First-principles data

Ba2WO5 (C2/m), nonmagnetic calculation
functional: r²SCAN
density: 7.29 g/cm³
cohesive energy: 6.24 eV/atom

clinocervantite (SbO2)
functional: r²SCAN+D4
density: 6.70 g/cm³
energy above competing phases: -90 meV/atom
measured: SbO2 (cervantite, Pna21): density 6.64 g/cm³

Nd2Ti2O7 (Fd-3m)
functional: r²SCAN
density: 5.99 g/cm³
energy above competing phases: 45 meV/atom
measured: Nd2Ti2O7 (P21/m): density 5850 kg/m³

LiNH2 (P2/c)
functional: r²SCAN+rVV10
density: 1.19 g/cm³
energy above competing phases: 19 meV/atom
cohesive energy: 3.34 eV/atom
measured: LiNH2 (phase not stated): density 1.178 g/cm³ (tetragonal)

Rb2SrCl4 (I4/mmm)
functional: r²SCAN+rVV10
density: 3.30 g/cm³
cohesive energy: 3.74 eV/atom

TiMoC2 (P6_3/mmc)
functional: r²SCAN
density: 6.91 g/cm³
energy above competing phases: -19 meV/atom
cohesive energy: 7.01 eV/atom
states at Fermi level: 0.08 per eV per atom

KIrTe2 (P-3m1)
functional: r²SCAN+rVV10
density: 7.28 g/cm³
energy above competing phases: 22 meV/atom
cohesive energy: 4.02 eV/atom

Th2OsGe2 (C2/m)
functional: r²SCAN
density: 11.47 g/cm³
energy above competing phases: 39 meV/atom
cohesive energy: 6.24 eV/atom
states at Fermi level: 0.36 per eV per atom

CdSb2O6 (P-31m)
functional: r²SCAN+rVV10
density: 6.57 g/cm³
cohesive energy: 4.27 eV/atom

YB3O6 (Pca2_1)
functional: r²SCAN+rVV10
density: 4.31 g/cm³
energy above competing phases: 12 meV/atom
cohesive energy: 7.00 eV/atom

PdTl (Pm-3m)
functional: r²SCAN
density: 13.54 g/cm³
cohesive energy: 3.24 eV/atom
states at Fermi level: 0.305 per eV per atom

ScNbBeSi (Amm2)
functional: r²SCAN
density: 4.65 g/cm³
energy above competing phases: 133 meV/atom
cohesive energy: 5.22 eV/atom
states at Fermi level: 0.52 per eV per atom

NaVO2F2 (P2_1)
functional: r²SCAN
density: 3.15 g/cm³
energy above competing phases: -27 meV/atom
cohesive energy: 5.02 eV/atom

Bi2ScGaO6 (R3)
functional: r²SCAN
density: 8.07 g/cm³
cohesive energy: 4.94 eV/atom

CaYCuAs2 (R3m)
functional: r²SCAN
density: 5.20 g/cm³
energy above competing phases: 24 meV/atom
cohesive energy: 4.44 eV/atom
states at Fermi level: 0.11 per eV per atom

Al3NbO6 (R3m)
functional: r²SCAN
density: 4.66 g/cm³
energy above competing phases: 63 meV/atom
cohesive energy: 6.49 eV/atom